| formula | system | theory | remark | result |
|---|---|---|---|---|
| an extra Ir atom in organosilicate glass (SiCOH) with one methyl group to three Si | charge +2, Fermi level at mid-gap, mean over cells' lowest sites | HSE06 on r2SCAN geometries | not checked against measurements; the glass is a bond-switching model | dissolution energy with respect to a free Ir atom 0.85 eV |
| O-site F dopant in amorphous InGaZnO (In/Ga/Zn = 1/4/1) | average over sites | HSE06 (relaxed in HSE06) + transition-state theory with r2SCAN prefactors | a learned potential made the glass; not checked against measurements; a lower hop is often missed; one hop doesn't show how mobile it is | log10 k_hop for F relocating by its lowest-barrier hop, k in s⁻¹, q = +1, 100 °C -8.7; log10 k_hop for F relocating by its lowest-barrier hop, k in s⁻¹, q = +1, 250 °C -2.6; log10 k_hop for F relocating by its lowest-barrier hop, k in s⁻¹, q = +1, 400 °C 0.8 |